First-principles data

A 2D form of monoclinic Sb₆Se₂Te₇ in C2/m (1L nanosheet) was studied in rev-vdW-DF2, where its valence band maximum below the vacuum level equals 5.31 eV.

a (11-20)-oriented trigonal GaAl₂Sb₃ surface in P3m1 (t_film = 8.8 Å) was studied in LDA, where its valence band maximum below the vacuum level equals 4.83 eV.

a (11-20)-oriented rhombohedral TlBiSeTe surface in R3m (t_film = 4.4 Å) was studied in LDA, where its valence band maximum below the vacuum level equals 5.00 eV.

a (10-10)-oriented trigonal Na₂LiGa₃S₃Se₃ surface in P31m (t_film = 5.6 Å) was studied in PBE (remark: doubtful: the cells may differ in a second way, such as a distortion that only some of them made, so their differences needn't come from the stated change), where its valence band maximum below the vacuum level equals 5.36 eV.

Within PBE+D4, a 2D form of monoclinic BiSbSe₂I₂ in P2₁/m (2-layer slab) is found to have a valence band maximum below the vacuum level of 5.69 eV.

Within rev-vdW-DF2, a 2D form of hexagonal MoSeTe in P6₃mc (2-layer slab) (remark: doubtful) is found to have a valence band maximum below the vacuum level of 5.73 eV.

Within r2SCAN, a (001)-oriented scheelite-type CaZnF₄ surface (t_film = 8.2 Å) is found to have a valence band maximum below the vacuum level of 8.61 eV.

A sheet of MoAsF in R3m (1 layer) was studied in PBE (remark: doubtful), where its valence band maximum below the vacuum level equals 5.72 eV.

a (11-20)-oriented trigonal ordered ZnSe₀.₅Te₀.₅ surface in P3m1 (t_film = 4.1 Å) was studied in HSE06@PBE, where its valence band maximum below the vacuum level equals 6.37 eV.

Within vdW-DF-cx, a 2D form of 2H-molybdenum ditelluride in P6₃/mmc (1L nanosheet) is found to have a valence band maximum below the vacuum level of 5.03 eV. When MoTe2 (P63/mmc) is measured, the ionisation energy is 4.9 eV ((0001) face, photoemission).

Within PBEsol, a 2D form of ScBiSb₂Te₆ (remark: doubtful) is found to have a valence band maximum below the vacuum level of 4.85 eV.

Within LDA, a (0001)-cut slab of LN (LiNbO₃) (~9 Å thick, outermost Li replaced by H) is found to have a valence band maximum below the vacuum level of 8.20 eV.

a (11-20)-oriented trigonal ordered Mg₀.₅Zn₀.₅O surface in P3m1 (t_film = 6.5 Å) was studied in PBEsol+D3(BJ), where its valence band maximum below the vacuum level equals 5.66 eV.

Within r2SCAN, a (100)-oriented monoclinic GaAlS₃ surface in C2/m (t_film = 7.6 Å) is found to have a valence band maximum below the vacuum level of 6.53 eV.

a (0001)-oriented hexagonal diamond silicon surface (6.4 Å thick hydrogen-passivated film) was studied in PBE, where its valence band maximum below the vacuum level equals 4.78 eV.

a (11-20)-oriented rhombohedral ordered Ge₀.₂₅Si₀.₇₅ surface in R3m (9.7 Å thick hydrogen-passivated film) was studied in HSE06@PBE, where its valence band maximum below the vacuum level equals 4.97 eV.